optB88-vdW//r2SCAN+rVV10 predicts that dicarbonyl(methylcyclopentadienyl)(nitrosyl)molybdenum adsorbed on clean Co(0001) surface (0.84 nm² cell) (remark: not checked against measurements) has a molecular adsorption energy (negative if bound) of -2.96 eV.
r²SCAN gives an O atom (neighbours Ga at 1.83 Å (which has 4 O), Zn at 1.90 Å (3 O), In at 2.10 Å (5 O); 2.88 Å from the defect) at an O vacancy (charge +2; the missing O was bonded to 2 Ga and 1 Zn; nearest metals Ga at 2.5 Å, Ga at 2.9 Å, Zn at 3.0 Å, Ga at 3.6 Å and In at 3.8 Å) in low-density amorphous InGaZnO$_{4}$ (4.75 g/cm³) (remark: not checked against measurements; a learned potential made the glass; without the cell's charged background, about 0.2 eV higher per unit of positive charge; with the core hole its sign may differ) an initial-state ΔBE(O 1s) vs. the O mean in the defect-free film of 0.58 eV and an O 1s binding energy shift without final-state effects, relative to the same atom in the absence of the defect of 1.02 eV.
harmonic transition-state theory on optB88-vdW//rev-vdW-DF2 predicts that the reaction Rh(EtCp)(chd)* + O* → Rh(cyclo[CH2CHCHCHCHCH])(EtCp)* + OH* on Rh(111) (chd: 1,3-cyclohexadiene) (remark: the same calculation in rev-vdW-DF2 missed its lab check on barriers) has a log10 of the forward rate constant in s⁻¹ at 200 °C, per site at unit coverages of 2.0, a log10 of the forward rate constant in s⁻¹ at 300 °C, per site at unit coverages of 3.9, a log10 of the forward rate constant in s⁻¹ at 400 °C, per site at unit coverages of 5.3 and a log10 of the reverse reaction rate per site in s⁻¹ at unit coverages and 300 °C of -12.4.
r²SCAN predicts that $\mathrm{O_{i}}$-$\mathrm{Be_{Si}}$ in 4H-SiC (4H polytype, charge -2, Cs symmetry, local vibrational mode: the 3rd highest of 5, mostly of atoms other than the defect's O and Be, in a phonon gap) (remark: its lab check passed, but had no case like this) has a harmonic vibrational wavenumber of 697 cm⁻¹ and a harmonic vibrational frequency with ¹⁸O substituted for ¹⁶O at the defect O atom of 696 cm⁻¹.